Calculated properties

Compound & Space group & System & Theory & Remark & Result \\
\hline
GaInAsN & P3m1 & - & r2SCAN & - & ΔHf -0.01 eV/atom \\
Sc3GaAlN5 & I4mm & - & MS-B86bl & - & ΔHf -1.22 eV/atom \\
NbRu2Al & Fm-3m & +1.5% uniaxial strain along [111] & SevenNet-0 (machine-learned potential) & - & min. optical phonon freq. at Γ (imag. as negative) 55.60 1/cm \\
ordered LiIn0.5Ga0.5Se2 & I-42m & - & PBEsol & without LO-TO splitting & highest optical phonon frequency at Γ 358 1/cm \\